Ag5Zn4Sn [P4/mmm]; r²SCAN; electrons per atom (filled shells, Ag 4d): 9.9; band centre from the Fermi level (filled shells, Ag 4d): -5.31 eV; electrons per atom (filled shells, Zn 3d): 10; band centre from the Fermi level (filled shells, Zn 3d): -7.82 eV; electrons per atom (filled shells, Sn 5s): 1.6; band centre from the Fermi level (filled shells, Sn 5s): -7.06 eV
tetragonal BiGa₃Pd₄Sr₂ [P4̄m2]; r²SCAN; electrons per atom (filled shells, Pd 4d): 9.4; band centre from the Fermi level (filled shells, Pd 4d): -3.22 eV; electrons per atom (filled shells, Ga 4s): 1.4; band centre from the Fermi level (filled shells, Ga 4s): -6.34 eV; electrons per atom (filled shells, Ga 4p): 2.2; band centre from the Fermi level (filled shells, Ga 4p): -2.64 eV